Calculations on RhZn (Pm-3m) with phonons alone in r2SCAN, at 300 K yield an electron λ_mfp (300 K, r2SCAN) of 17.2 nm.

With phonons alone in r2SCAN, at 300 K, we obtain for FeAl3Si2 (No. 60) an electron λ_mfp (300 K, r2SCAN) of 3.7 nm.

With phonons alone in r2SCAN, at 300 K, we obtain for LaGeSb (Cmcm) an electron λ_mfp (300 K, r2SCAN) of 10.7 nm.

Calculations on HoPt (No. 63) with phonons alone in r2SCAN, at 300 K yield an electron λ_mfp (300 K, r2SCAN) of 8.7 nm.

Calculations on NaCaIn4 (No. 187) with phonons alone in r2SCAN, at 300 K yield an electron λ_mfp (300 K, r2SCAN) of 9.5 nm.

Calculations on Tl2Sc3Te6 (C2/m) with phonons alone in r2SCAN, at 300 K yield an electron λ_mfp (300 K, r2SCAN) of 8.7 nm.

With phonons alone in r2SCAN, at 300 K, we obtain for TaCo2Al5 (No. 139) an electron λ_mfp (300 K, r2SCAN) of 42.5 nm.

With phonons alone in r2SCAN, at 300 K, we obtain for LaTc2Ge2 (C2/m) an electron λ_mfp (300 K, r2SCAN) of 3.5 nm.

Calculations on Sc8As4S3 (No. 12) with phonons alone in r2SCAN, at 300 K yield an electron λ_mfp (300 K, r2SCAN) of 5.9 nm.

Calculations on Er4Os7Ge6 (No. 229) with phonons alone in r2SCAN, at 300 K yield an electron λ_mfp (300 K, r2SCAN) of 2.2 nm.

With phonons alone in r2SCAN, at 300 K, we obtain for ScTi2N3 (Immm) an electron λ_mfp (300 K, r2SCAN) of 4.9 nm.

With phonons alone in r2SCAN, at 300 K, we obtain for NiRh2Zn3 (No. 123) an electron λ_mfp (300 K, r2SCAN) of 19.5 nm.

With phonons alone in r2SCAN, at 300 K, we obtain for Y2Zr3Si4 (No. 14) an electron λ_mfp (300 K, r2SCAN) of 3.8 nm.

With phonons alone in r2SCAN, at 300 K, we obtain for Ho3Ni6Ga2 (No. 229) an electron λ_mfp (300 K, r2SCAN) of 3.2 nm.

Calculations on Cs2PdAg2 (No. 71) with phonons alone in r2SCAN, at 300 K yield an electron λ_mfp (300 K, r2SCAN) of 10.6 nm.

Calculations on Sc3Pt2In3 (No. 189) with phonons alone in r2SCAN, at 300 K yield an electron λ_mfp (300 K, r2SCAN) of 5.5 nm.

With phonons alone in r2SCAN, at 300 K, we obtain for Th2NiIr (No. 11) an electron λ_mfp (300 K, r2SCAN) of 8.0 nm.

Calculations on Ca2Pd2In (No. 15) with phonons alone in r2SCAN, at 300 K yield an electron λ_mfp (300 K, r2SCAN) of 17.9 nm.

Calculations on Sc5As2Se4 (No. 12) with phonons alone in r2SCAN, at 300 K yield an electron λ_mfp (300 K, r2SCAN) of 11.4 nm.

Calculations on NiAs-type palladium monotelluride with phonons alone in r2SCAN, at 300 K yield an electron λ_mfp (300 K, r2SCAN) of 4.4 nm.

With phonons alone in r2SCAN, at 300 K, we obtain for dihafnium nitride (No. 58) an electron λ_mfp (300 K, r2SCAN) of 6.0 nm.

Calculations on Pd5TlP (No. 123) with phonons alone in r2SCAN, at 300 K yield an electron λ_mfp (300 K, r2SCAN) of 26.0 nm.

With phonons alone in r2SCAN, at 300 K, we obtain for Rh4Zn3Sb (No. 139) an electron λ_mfp (300 K, r2SCAN) of 48.8 nm.

Calculations on ScMg2Ni (I4/mmm) with phonons alone in r2SCAN, at 300 K yield an electron λ_mfp (300 K, r2SCAN) of 6.6 nm.

Calculations on Hf5ZrC4 (No. 12) with phonons alone in r2SCAN, at 300 K yield an electron λ_mfp (300 K, r2SCAN) of 3.6 nm.

Calculations on ScZnGe (No. 194) with phonons alone in r2SCAN, at 300 K yield an electron λ_mfp (300 K, r2SCAN) of 13.2 nm.

With phonons alone in r2SCAN, at 300 K, we obtain for Pt3Si (C2/m) an electron λ_mfp (300 K, r2SCAN) of 15.9 nm.

Calculations on CoPt3Bi8 (No. 10) with phonons alone in r2SCAN, at 300 K yield an electron λ_mfp (300 K, r2SCAN) of 13.6 nm.

Calculations on AgCd5 (No. 8) with phonons alone in r2SCAN, at 300 K yield an electron λ_mfp (300 K, r2SCAN) of 23.3 nm.

Calculations on TmIr2P2 (P4/nmm) with phonons alone in r2SCAN, at 300 K yield an electron λ_mfp (300 K, r2SCAN) of 5.2 nm.

Calculations on Hf4InC2 (No. 63) with phonons alone in r2SCAN, at 300 K yield an electron λ_mfp (300 K, r2SCAN) of 5.4 nm.

With phonons alone in r2SCAN, at 300 K, we obtain for TaGa3 (I4/mmm) an electron λ_mfp (300 K, r2SCAN) of 22.3 nm.